DFT (r2SCAN) gives HNdO$_{11}$S$_3$ (space group P2$_1$/c) a mean Bader basin volume V$_{Bader}$ of Nd of 16.0 Å^3, a mean Bader basin volume V$_{Bader}$ of H of 1.4 Å^3, a mean Bader basin volume V$_{Bader}$ of S of 3.6 Å^3 and a mean Bader basin volume V$_{Bader}$ of O of 16.5 Å^3. r²SCAN+U predicts that CeGd2TaO7 (space group Cmcm) has a mean Bader basin volume V$_{Bader}$ of Ce of 17.8 Å^3, a mean Bader basin volume V$_{Bader}$ of Gd of 14.3 Å^3, a mean Bader basin volume V$_{Bader}$ of Ta of 9.1 Å^3 and a mean Bader basin volume V$_{Bader}$ of O of 14.1 Å^3. r²SCAN+rVV10 gives C16H20Cl2FeMnN6O2 (space group P-1) a mean Bader basin volume V$_{Bader}$ of Mn of 10.5 Å^3, a mean Bader basin volume V$_{Bader}$ of Fe of 10.4 Å^3, a mean Bader basin volume V$_{Bader}$ of C of 9.6 Å^3, a mean Bader basin volume V$_{Bader}$ of O of 17.8 Å^3, a mean Bader basin volume V$_{Bader}$ of N of 12.8 Å^3 and a mean Bader basin volume V$_{Bader}$ of H of 5.3 Å^3. r²SCAN+rVV10 predicts that AgNb3VS8 (space group R3m) has a mean Bader basin volume V$_{Bader}$ of Ag of 19.2 Å^3, a mean Bader basin volume V$_{Bader}$ of Nb of 12.7 Å^3, a mean Bader basin volume V$_{Bader}$ of V of 9.3 Å^3 and a mean Bader basin volume V$_{Bader}$ of S of 21.9 Å^3. r²SCAN+rVV10 predicts that Ba3AgAs4 (space group Immm) has a mean Bader basin volume V$_{Bader}$ of Ba of 29.7 Å^3, a mean Bader basin volume V$_{Bader}$ of Ag of 26.5 Å^3 and a mean Bader basin volume V$_{Bader}$ of As of 34.0 Å^3. DFT (r2SCAN) predicts that Li6O(AsO4)Br (space group F-43m) has a mean Bader basin volume V$_{Bader}$ of Li of 3.2 Å^3, a mean Bader basin volume V$_{Bader}$ of As of 7.5 Å^3, a mean Bader basin volume V$_{Bader}$ of O of 17.3 Å^3 and a mean Bader basin volume V$_{Bader}$ of Br of 36.5 Å^3. DFT (r2SCAN) predicts that CaIrP (space group P2$_1$3) has a mean Bader basin volume V$_{Bader}$ of Ca of 13.7 Å^3, a mean Bader basin volume V$_{Bader}$ of Ir of 26.3 Å^3 and a mean Bader basin volume V$_{Bader}$ of P of 19.0 Å^3. DFT (r2SCAN) gives CeLi$_2$PbSe$_4$ (space group P2/m) a mean Bader basin volume V$_{Bader}$ of Li of 4.3 Å^3, a mean Bader basin volume V$_{Bader}$ of Pb of 24.6 Å^3, a mean Bader basin volume V$_{Bader}$ of Ce of 19.7 Å^3 and a mean Bader basin volume V$_{Bader}$ of Se of 36.5 Å^3. DFT (r2SCAN) predicts that NbRhTa$_6$ (space group Amm2) has a mean Bader basin volume V$_{Bader}$ of Ta of 17.2 Å^3, a mean Bader basin volume V$_{Bader}$ of Nb of 16.1 Å^3 and a mean Bader basin volume V$_{Bader}$ of Rh of 19.8 Å^3. r²SCAN+rVV10 predicts that orthorhombic Rb₂LiVSe₄ (space group Fddd) has a mean Bader basin volume V$_{Bader}$ of Rb of 29.0 Å^3, a mean Bader basin volume V$_{Bader}$ of Li of 3.6 Å^3, a mean Bader basin volume V$_{Bader}$ of V of 10.7 Å^3 and a mean Bader basin volume V$_{Bader}$ of Se of 41.9 Å^3. DFT (r2SCAN) gives Fe$_4$Sb$_{12}$Y (space group Im$\bar{3}$) a mean Bader basin volume V$_{Bader}$ of Y of 17.6 Å^3, a mean Bader basin volume V$_{Bader}$ of Fe of 13.3 Å^3 and a mean Bader basin volume V$_{Bader}$ of Sb of 26.2 Å^3. DFT (r2SCAN) gives La5CO4 (space group I4/m) a mean Bader basin volume V$_{Bader}$ of La of 20.9 Å^3, a mean Bader basin volume V$_{Bader}$ of C of 18.3 Å^3 and a mean Bader basin volume V$_{Bader}$ of O of 13.9 Å^3.